crystal, case, functional, remark, "core-level Ru 3d5/2 binding energy (from the Fermi level, calibrated to one measured line) [eV]", core-level Ru 3d5/2 binding-energy shift (relative to the substrate's own line) [eV], initial-state part of the Ru 3d5/2 shift (relative to the substrate's own line) [eV], final-state (screening) part of the Ru 3d5/2 shift (relative to the substrate's own line) [eV]
H_fcc/Ru(0001) at θ_H = 1, "surface Ru atom (bonded to 2 H and 9 Ru; level with the adsorbate-free surface's top heavy atom; one of 3 alike) beside reacted Mo(NtBu)2(NMe2)2 (turned into C12H31MoN4 (with H from the slab, with no bond to the surface)), coverage 0.63 per nm²", r2SCAN ΔSCF on r2SCAN+rVV10 geometries, "its lab check passed, but had no case like this; other products may be lower", 279.71, -0.29, -0.22, -0.07